First-principles data

| Compound | Symmetry | Case | Theory | Maximum PF/τ at room temperature with a Seebeck coefficient of at least 100 μV/K in magnitude [×10¹⁰ W/(m K² s)] |
|---|---|---|---|---|
| tetragonal YOF | P4/nmm | electrons | HSE06 + SOC | 3.5 |